First-principles data

With DFT (r2SCAN), we obtain for As on B's site next to interstitial H in cubic BAs in F-43m (charge +1, C3v symmetry) (remark: the cell may be too small) a H–As bond length at the defect (64-site supercell, single k-point) of 1.537 Å and a net spin magnetic moment of 0 μ_B.
Calculations on a H interstitial defect next to an In vacancy defect in CuAu-I ordered In0.5Ga0.5As in P-4m2, no. 115 (In and Ga in alternate (001) planes (the real alloy is mostly random), charge -1, Cs symmetry) with DFT (r2SCAN) yield a H–As bond length at the defect (64-site supercell, single k-point) of 1.518 Å and a net spin magnetic moment of 1 μ_B.